compound, space group, system, functional, remark, result
Na₂PdF₄, P2₁/c, mobile holes (h⁺), HSE06 with spin–orbit coupling, -, thermoelectric power at 600 K and a carrier density of 1e+18 cm⁻³ 782 μV/K; thermoelectric power at 600 K and a carrier density of 1e+19 cm⁻³ 584 μV/K; thermoelectric power at 600 K and a carrier density of 1e+20 cm⁻³ 385 μV/K; thermoelectric power at 600 K and a carrier density of 1e+21 cm⁻³ 183 μV/K
BaPd₂P₂, P4/mmm, negative charge carriers (e⁻), r2SCAN with spin–orbit coupling, "The undoped crystal's own electrons and holes change the coefficient by 10 μV/K or more up to 10²¹ per cm³ at 300 K, up to 10²¹ at 600 K and up to 10²¹ at 900 K, and the second set's often at heavier doping and lower temperature too. Those values hang on the overlap, and on giving electrons and holes the same relaxation time. r2SCAN can close a real gap", thermoelectric power at 300 K and a carrier density of 1e+18 cm⁻³ -1 μV/K; thermoelectric power at 300 K and a carrier density of 1e+19 cm⁻³ -1 μV/K; thermoelectric power at 300 K and a carrier density of 1e+20 cm⁻³ -1 μV/K; thermoelectric power at 300 K and a carrier density of 1e+21 cm⁻³ 0 μV/K